* Pd₂As (space group P6̄2m): DFT (r2SCAN) Bader partial charge averaged over Pd sites -0.03 e, Bader partial charge averaged over As sites 0.07 e
* In₃AsTeSe₂ (space group Cm): r2SCAN+rVV10 Bader partial charge averaged over In sites 0.95 e, Bader partial charge averaged over As sites -0.83 e, Bader partial charge averaged over Te sites -0.51 e, Bader partial charge averaged over Se sites -0.75 e